First-principles data

PBEsol run on TlK2Cl3 [Immm], +1% isotropic strain within the (100) plane finished: strain energy per atom = 0.638 meV per atom, mean in-plane stress (negative in compression) = 0.326 GPa
optB88-vdW run on GaGeSb2 [R-3m] finished: formation energy from the elements = 0.09 eV/atom
HSE06 run on CaBaLi2Sb2 [P-3m1] finished: formation energy from the elements = -1.09 eV/atom
GW (G₀W₀@r²SCAN) run on AgCsO2 [C2/c] finished: computed lowest direct bandgap = 3.655 eV
rVV10 run on SrYIr4 [F-43m], on the lattice of CaYIr4 finished: mean density of states in a window of roughly ±0.2 eV centred on E_F = 0.942 states/eV per atom
HSE06 run on Sn2Ag [Pnnm] (remark: doubtful: it includes the strain energy of another functional's geometry) finished: formation energy from the elements = 0.17 eV/atom
PET-OMat-S (machine-learned potential) run on WTaHf2C4 [I4/mmm] finished: second-order elastic constant C44 = 174.3 GPa, Voigt-Reuss-Hill Poisson ratio ν_VRH = 0.218, v_L (polycrystal) = 6.276 km s⁻¹, transverse elastic wave velocity in the polycrystal = 3.771 km s⁻¹, θ_D^el = 549.0 K
PET-OMat-S (machine-learned potential) run on Na4Cu2PSb [Amm2] finished: isotropic shear modulus μ (Hill approximation) = 15.17 GPa, Young's modulus (Voigt–Reuss–Hill average) = 38.73 GPa, Voigt-Reuss-Hill Poisson ratio ν_VRH = 0.276, v_L (polycrystal) = 3.774 km s⁻¹, transverse elastic wave velocity in the polycrystal = 2.098 km s⁻¹, θ_D^el = 246.8 K